Computed values

Ni substituted at Al sites of the NiAl(110)/wurtzite AlN(000-1) coincidence interface, N-terminated on the AlN side (most open Al site, antisite substitution, antisite density 1 per 0.93 nm², matching ratio 8:11 surface cells, θ = 12.4°, AlN strain of 3.7% and -2.7%) was studied in r2SCAN (remark: not checked against measurements; an idealized interface, with no sites tried inside the AlN), where its segregation energy E_seg (zero: solute substituting in bulk NiAl, negative: bound) equals 0.76 eV. W substituting for Al at the Σ9 (221)[1-10] symmetric tilt grain boundary in CsCl-type NiAl (one solute atom per 0.74 nm²) was studied in r2SCAN (remark: not checked against measurements), where its solute binding energy at the most stable site relative to a substitutional site in bulk NiAl, negative if bound equals -0.78 eV.